Calculated properties

When an O atom (bonded to 2 In and 2 Zn at 1.90 to 2.34 Å) in amorphous In-Ga-Zn-O (In:Ga:Zn = 1:1:2) (quenched sample no. 7, free of defects) is calculated with r²SCAN with semicore states (remark: such values missed their lab check; a learned potential made the glass), the NQCC C_Q for ¹⁷O is 2.54 MHz.
When InAlP2 (P-4m2) with 6.25% of the P sites occupied by O (1.4×10²¹ cm⁻³) (neutral dopants arranged periodically in an ordered alloy, fixed undoped r2SCAN cell, without spin-orbit interaction) is calculated with DFT (r2SCAN) (remark: not checked against measurements), the doping-induced valence band edge shift (aligned at the host cores) is -0.105 eV, the remaining spectral weight at the top of the valence band is 80 %, the oxygen character of the valence band edge is 1.3 %, the Ev(minority spin) − Ev(majority spin) is 0.021 eV, the dopant-induced CB edge shift (host-core reference) is 0.149 eV and the fraction of spectral weight preserved at the conduction band edge is 75 %.